Calculated properties

DFT-r2SCAN run on In-Ga-Zn oxide (amorphous, 1:2:1 metal atomic ratio), 12 non-hydroxyl O atoms (those within 4 Å of the defect) at interstitial H (charge +1; as a hydroxyl; nearest metals Zn at 2.3 Å, In at 2.4 Å, Ga at 2.6 Å, In at 2.6 Å and Ga at 2.8 Å) (remark: not checked against measurements; a learned potential made the glass; without the cell's charged background, about 0.2 eV higher per unit of positive charge) finished: mean O 1s binding energy shift in the initial-state approximation, relative to the same atoms without the defect = 0.15 eV